Calculations on BaSiO3 (space group P212121) with r2SCAN+U ΔSCF, scaled to measurement yield an absorption energy E_abs of the lowest Eu²⁺ 4f→5d transition of 2.92 eV and a spectral position of the Eu(II) 5d-4f emission of 1.81 eV.

Calculations on KBr (space group P63/mmc) with r2SCAN+U ΔSCF, scaled to measurement yield an absorption energy E_abs of the lowest Eu²⁺ 4f→5d transition of 3.07 eV and a spectral position of the Eu(II) 5d-4f emission of 2.91 eV.